crystal & system & theory & remark & result \\
\hline
a-GaZnO (Ga:Zn = 5:1) & O atom (bonded to 3 Ga; 3.23 Å from the defect) at an O vacancy (charge 0; the missing O was bonded to 3 Ga; nearest metals Ga at 1.5 Å, Ga at 1.5 Å, Ga at 2.0 Å, Ga at 3.2 Å and Zn at 3.3 Å) & DFT-r2SCAN & such values missed their lab check; a learned potential made the glass & NQCC C_Q for ¹⁷O 4.87 MHz; EFG asymmetry parameter η 0.29 \\
amorphous 3:2:1 indium-gallium-zinc oxide & O atom (bonded to 2 In and 1 Ga; 2.84 Å from the defect) at an O vacancy holding two H (charge 0; as two H on metals; the missing O was bonded to 2 In and 1 Ga; nearest metals Ga at 2.0 Å, In at 2.0 Å, In at 2.2 Å, Ga at 3.2 Å and Ga at 3.4 Å) & HSE06 on r²SCAN geometries & such values missed their lab check; a learned potential made the glass & NQCC C_Q for ¹⁷O 4.89 MHz \\
amorphous 3:1:1 indium-gallium-zinc oxide & O atom (bonded to 2 In and 2 Zn; 2.52 Å from the defect) at an O vacancy with one H 2.2 Å away (charge -1; as H on metal; the missing O was bonded to 2 In and 1 Zn; the metals nearest to the vacant site are In at 1.6 Å, Zn at 1.7 Å, In at 2.4 Å, Ga at 3.3 Å and In at 3.5 Å) & HSE06 on r²SCAN geometries & such values missed their lab check; a learned potential made the glass; it may ionize in a larger cell; metals trap two of the electrons, and in HSE06 such forms are almost never as stable as charge +1 & NQCC C_Q for ¹⁷O -1.85 MHz \\
amorphous In-Ga-Zn oxide (In:Ga:Zn = 2:1:2) & O atom (bonded to 1 In, 1 Ga and 2 Zn; 3.09 Å from the defect) at an O vacancy holding one H (charge -1; as H on metal; the missing O was bonded to 2 In and 1 Ga; nearest metals Ga at 1.6 Å, In at 1.6 Å, In at 2.8 Å, Ga at 3.2 Å and Zn at 3.5 Å) & LAK on r²SCAN geometries & such values missed their lab check; a learned potential made the glass; it may ionize in a larger cell; metals trap two of the electrons, and in HSE06 such forms are almost never as stable as charge +1; the sign means little, as η is near 1 & NQCC C_Q for ¹⁷O -1.52 MHz \\
a-InGaO (In:Ga = 2:1) & O atom (bonded to 1 In and 2 Ga at 1.87 to 2.16 Å), sample 6, generated by quenching, no defect introduced & DFT-r2SCAN & such values missed their lab check; a learned potential made the glass & NQCC C_Q for ¹⁷O 4.36 MHz; EFG asymmetry parameter η 0.17 \\
amorphous 2:3:1 indium-gallium-zinc oxide & O atom (bonded to 1 Ga and 2 Zn; to 1 In, 1 Ga and 2 Zn without the defect; 3.14 Å from the defect) at interstitial H (charge -1; as a hydroxyl; nearest metals Ga at 2.3 Å, Zn at 2.5 Å, In at 2.6 Å, Ga at 3.1 Å and In at 3.1 Å) & LAK on r²SCAN geometries & such values missed their lab check; a learned potential made the glass; metals trap two of the electrons, and in HSE06 such forms are almost never as stable as charge +1; includes a lasting rearrangement of the glass; the sign means little, as η is near 1 & NQCC C_Q for ¹⁷O 3.56 MHz \\
amorphous In-Zn oxide (In:Zn = 2:1) & O atom (bonded to 4 Zn; 2.98 Å from the defect) at an O vacancy with one H 4.4 Å away (charge -1; as H on metal; the missing O was bonded to 2 In and 2 Zn; the metals nearest to the vacant site are In at 1.8 Å, In at 2.0 Å, Zn at 2.2 Å, Zn at 3.2 Å and In at 3.5 Å) & HSE06 on r²SCAN geometries & such values missed their lab check; a learned potential made the glass; the structure isn't a minimum in HSE06; it may ionize in a larger cell; metals trap two of the electrons, and in HSE06 such forms are almost never as stable as charge +1 & NQCC C_Q for ¹⁷O -1.15 MHz \\
a-InGaO (In:Ga = 1:5) & O atom (bonded to 3 Ga at 1.85 to 2.00 Å), sample 6, generated by quenching, no defect introduced & HSE06 on r²SCAN geometries & such values missed their lab check; a learned potential made the glass & NQCC C_Q for ¹⁷O 5.68 MHz \\
a-GaZnO (Ga:Zn = 2:1) & O atom (neighbours Ga at 1.82 Å (which has 4 O), Ga at 1.83 Å (4 O), Zn at 2.02 Å (4 O); 2.28 Å from the defect) at an O vacancy (charge +2; the missing O was bonded to 3 Ga; nearest metals Ga at 2.3 Å, Ga at 2.4 Å, Ga at 2.7 Å, Zn at 2.9 Å and Ga at 3.1 Å) & HSE06 on r²SCAN geometries & such values missed their lab check; a learned potential made the glass; includes a lasting rearrangement of the glass & NQCC C_Q for ¹⁷O 5.69 MHz; EFG asymmetry parameter η 0.76 \\
amorphous 3:1:2 indium-gallium-zinc oxide & O atom (bonded to 1 In and 2 Ga; 2.70 Å from the defect) at an O vacancy (charge 0; the missing O was bonded to 4 In; nearest metals In at 2.0 Å, In at 2.1 Å, In at 2.2 Å, In at 2.6 Å and Ga at 3.5 Å) & DFT-r2SCAN & such values missed their lab check; a learned potential made the glass; includes a lasting rearrangement of the glass & NQCC C_Q for ¹⁷O 5.41 MHz; EFG asymmetry parameter η 0.13 \\
amorphous 1:3:6 indium-gallium-zinc oxide & O atom (bonded to 1 Ga and 2 Zn; to 1 In, 1 Ga and 2 Zn without the defect; 3.44 Å from the defect) at an O vacancy (charge +2; the missing O was bonded to 1 In, 1 Ga and 2 Zn; nearest metals Ga at 2.2 Å, Zn at 2.2 Å, Zn at 2.3 Å, In at 2.5 Å and Zn at 2.9 Å) & DFT-r2SCAN & such values missed their lab check; a learned potential made the glass & NQCC C_Q for ¹⁷O 5.07 MHz; EFG asymmetry parameter η 0.33 \\
amorphous In-Zn oxide (In:Zn = 1:1) & O atom (bonded to 1 In and 3 Zn; 1.68 Å from the defect) at interstitial H (charge +1; as a hydroxyl; nearest metals Zn at 2.3 Å, Zn at 2.3 Å, Zn at 2.6 Å, In at 2.6 Å and In at 2.8 Å) & LAK on r²SCAN geometries & such values missed their lab check; a learned potential made the glass & NQCC C_Q for ¹⁷O 1.71 MHz \\